Simulation summary

Within GFN1-xTB (tight binding), tetragonal Nb$_5$Se$_4$ in I4/m, No. 87 (under +2.25% shear between [001] and [100]) is found to have a density of electronic states g(E) within roughly 0.2 eV on either side of the Fermi level of 1.268 states/eV per atom, an E$_{strain}$ of 1.170 meV atom⁻¹ and a shearing stress (τ) of 0.822 GPa.

Within r2SCAN, UNiBi2 in P4/nmm (remark: not the ground state) is found to have a net spin moment of 0.58 μB/atom.

Within MS0, orthorhombic YPdGeSi in Cmcm, No. 63 ((010) in-plane biaxial strain of +1.5%, no out-of-plane cell relaxation) is found to have a calculated band gap E$_g$ of 0.00 eV.

orthorhombic Ti$_2$CrCN$_2$ in Fmm2, No. 42 (pressure: 8 GPa) was studied in PET-OMat-S (machine-learned potential), where its V/N equals 9.2 A^3/atom.